Calculated properties

| crystal | case | functional | remark | d_min(O–Zr) [Å] | longest O–Zr bond [Å] | r(O_surf–Hf_ads) [Å] |
|---|---|---|---|---|---|---|
| surface-hydroxylated m-ZrO2(001) (7.5 OH_br/nm²) | surface O atom (bonded to 2 Zr, and to Hf of the adsorbate; 0.7 Å below the adsorbate-free surface's top heavy atom) beside the adsorbed product of the step O-Hf(NEtMe)3* + H2O → O-Hf(NEtMe)2(OH)* + HNEtMe (earlier: Hf(NEtMe)4 binds at O-H and loses NEtMe as HNEtMe), surface coverage 0.93 nm⁻² | r2SCAN+rVV10 | the product may have lower forms | 2.04 | 2.16 | 2.17 |